Calculated properties

| formula | space group | case | functional | remark | result |
|---|---|---|---|---|---|
| Sn3PtRu2Mg3 | P-62m | - | GGA-PBEsol | - | Voigt–Reuss–Hill shear modulus 52.12 GPa; Young's modulus (Voigt–Reuss–Hill average) 136.3 GPa; elastic constant C11 212.0 GPa; elastic constant C12 85.88 GPa; elastic constant C13 81.81 GPa; elastic constant C33 153.9 GPa |
| Cu2Co3 | R-3m | (10-11)-oriented surface, 8.5 Å thick layer | optB88-vdW | - | E_vac − EF 4.58 eV |
| Tl3Ta5 | Cmmm | - | optB88-vdW | doubtful: it includes the strain energy of another functional's geometry | formation enthalpy 0.54 eV atom⁻¹ |
| K3TiNb2O9 | P-3m1 | neutral O vacancy (next to 1 Nb and 1 Ti), 30-atom cell, from the pure elements | GGA-PBEsol | - | E_form -0.14 eV |
| NbSe2 | P6_3/mmc | Se-site S (site 2 of 2), substituted fraction x = 1/32 | r²SCAN | doubtful: the cells may differ in a second way, such as a distortion that only some of them made, so their differences needn't come from the stated change | D(E) averaged from about 0.4 eV below to about 0.4 eV above EF 0.569 states/eV per atom |
| Cr2MnAg2S6 | C2/m | (010)-oriented surface, 10.2 Å thick layer | r²SCAN | - | surface energy σ 0.68 J/m² |
| HfFeCoGa | F-43m | - | DFT-LDA | - | D(E) averaged from about 0.4 eV below to about 0.4 eV above EF 0.529 states/eV per atom |
| ordered Mg0.5Cd0.5S | Pmc2_1 | (010)-oriented surface, 21.1 Å thick layer | GGA-PBEsol | - | EA 4.29 eV |